Computed values

Cu₂CdGeTe₂Se₂ (Fmm2, no. 42) by DFT-PBEsol → formation energy per atom -0.2 eV atom⁻¹
Lu₃AuO₆ (P1̄, no. 2) by DFT-PBEsol → formation energy per atom -2.8 eV atom⁻¹
CaAu₅ (F4̄3m, no. 216) by DFT (r2SCAN) → formation energy per atom -0.4 eV atom⁻¹
GaIBr (C2/m, no. 12) by PET-OMat-S+D3(BJ) (machine-learned potential) → formation energy per atom -0.8 eV atom⁻¹
PtS2Cl2 (C2/m) by vdW-DF-cx → formation energy per atom -0.6 eV atom⁻¹
Au₂Sn (P4/nmm, no. 129) by SCAN+rVV10 → formation energy per atom -0.1 eV atom⁻¹
LaZrNi₂ (Amm2, no. 38) by optB86b-vdW (remark: doubtful: it includes the strain energy of another functional's geometry) → formation energy per atom -0.3 eV atom⁻¹
B5P3BiSb (R3m) by PET-OMat-S (machine-learned potential) → formation energy per atom 0.2 eV atom⁻¹
In₇P₃Bi₂Sb₂ (R3m, no. 160) by MS1 (remark: doubtful: it includes the strain energy of another functional's geometry) → formation energy per atom -0.1 eV atom⁻¹
Pb₅Se₃Te₂ (Immm, no. 71) by WC → formation energy per atom -0.5 eV atom⁻¹
CuGa4AlTe8 (P-42m) by hybrid DFT (HSE06) → formation energy per atom -0.4 eV atom⁻¹
VB₃ (R3̄m, no. 166) by rSCAN → formation energy per atom -0.4 eV atom⁻¹
Ag₂CdSiSTe₃ (Cm, no. 8) by DFT (r2SCAN) → formation energy per atom -0.3 eV atom⁻¹
WRu₃N₄ (P3m1, no. 156) by DFT-PBEsol → formation energy per atom 0.2 eV atom⁻¹
Hf₃PtS₇Te (R3m, no. 160) by DFT (r2SCAN) → formation energy per atom -1.3 eV atom⁻¹
CaNi2As2 (I4/mmm) by DFT-PBEsol → formation energy per atom -0.7 eV atom⁻¹